Computed values

DFT-PBEsol predicts that a (100)-oriented Ti3Ta surface (Imm2) (film thickness 5.6 Å) has a γ_surf of 2.22 J/m².
DFT-PBEsol predicts that the (110) surface of LaYInGa (P4mm) (13.0 Å film) has a γ_surf of 1.02 J/m².
hybrid DFT (HSE06) gives a (101)-oriented NbNi surface (P4/mmm) (film thickness 13.2 Å) (remark: doubtful: it includes the strain energy of another functional's geometry) a γ_surf of 2.39 J/m².
r²SCAN+SOC gives the (101) surface of Ca2Rh (I4/mcm) (9.2 Å film) (remark: doubtful: it includes the strain energy of another functional's geometry) a γ_surf of 0.74 J/m².
DFT-PBEsol gives a (001)-oriented RbPO3 surface (P2_1/c) (film thickness 12.0 Å) a γ_surf of 0.22 J/m².
PET-OMat-S (machine-learned potential) predicts that a (100)-oriented Cd3Hg2S4Te surface (Imm2) (film thickness 8.5 Å) has a γ_surf of 0.22 J/m².
hybrid DFT (HSE06) predicts that a (010)-oriented ZnTe surface (Pmmn) (film thickness 13.2 Å) has a γ_surf of 0.13 J/m². When ZnTe (F-43m) is measured, the surface energy is 0.56 J/m² ((110) face, fracture energy, fracture experiments).
hybrid DFT (HSE06) gives a (100)-oriented ScGe2 surface (Cmcm) (film thickness 5.8 Å) (remark: doubtful: it includes the strain energy of another functional's geometry) a γ_surf of 1.57 J/m².
HSE12 gives a (11-20)-oriented Pt2Ga2Al surface (P-3m1) (film thickness 12.7 Å) (remark: doubtful: it includes the strain energy of another functional's geometry) a γ_surf of 1.35 J/m².
PBEsol+D3(BJ) gives the (110) surface of thortveitite-type Ca2As2O7 (C2/m) (11.1 Å film) (remark: doubtful: it includes the strain energy of another functional's geometry) a γ_surf of 0.81 J/m².
DFT (r2SCAN) predicts that a (100)-oriented Ir4CuGa3 surface (I4/mmm) (film thickness 6.4 Å) has a γ_surf of 1.86 J/m².
r²SCAN+SOC predicts that the (110) surface of GaAl2P3 (C2221) (15.5 Å film) (remark: doubtful: it includes the strain energy of another functional's geometry) has a γ_surf of 1.70 J/m².
hybrid DFT (HSE06) gives the (11-20) surface of BiInO3 (R3c) (8.8 Å film) a γ_surf of 0.95 J/m².
DFT (r2SCAN) gives a (100)-oriented MgSbSe2Br surface (C2/m) (film thickness 13.0 Å) a γ_surf of 0.21 J/m².
DFT (LDA) predicts that a (101)-oriented La2Sb surface (P4/nmm) (film thickness 16.4 Å) (remark: doubtful: it includes the strain energy of another functional's geometry) has a γ_surf of 1.07 J/m².
SevenNet-0 (machine-learned potential) gives the (010) surface of Ga3Al2NP4 (Cm) (5.6 Å film) a γ_surf of 0.67 J/m².